Calculated properties

- high cristobalite (SiO₂), +1.2% [001] uniaxial strain: PBE+D3(BJ) (remark: doubtful) harmonic average of the effective mass of holes over crystal directions 1.433 m0
- Sc₂InGaO₆ [#146], biaxially strained by -0.75% in the (0001) plane: DFT-PBEsol (remark: doubtful) harmonic average of the effective mass of holes over crystal directions 1.944 m0
- Sc₄InN₅ [#166]: DFT-PBEsol harmonic average of the effective mass of holes over crystal directions 0.382 m0
- SiGe₃C₄ [#215], -1% [001] uniaxial strain: GFN1-xTB (tight binding) harmonic average of the effective mass of holes over crystal directions 0.845 m0, E_strained − E_unstrained 0.815 meV atom⁻¹, applied uniaxial stress (σ > 0 for tension) -2.160 GPa
- Zn₆Te₅Se [#157]: mBJ harmonic average of the effective mass of holes over crystal directions 0.384 m0
- PbHgTe₂ [#156]: PBE+D3 (remark: doubtful: the gap is so narrow that the bands may be inverted) harmonic average of the effective mass of holes over crystal directions 0.382 m0
- CdMgSSe [#156], biaxially strained by +1% in the (112̄0) plane: DFT-PBEsol harmonic average of the effective mass of holes over crystal directions 0.395 m0, E_strained − E_unstrained 1.133 meV atom⁻¹, average in-plane stress (tensile positive) 0.738 GPa
- La₂LuScO₆ [#187]: DFT-PBEsol harmonic average of the effective mass of holes over crystal directions 2.249 m0, Hill-averaged shear modulus GH 60.94 GPa, E_VRH 160.2 GPa, elastic stiffness c11 226.4 GPa, elastic stiffness c12 121.4 GPa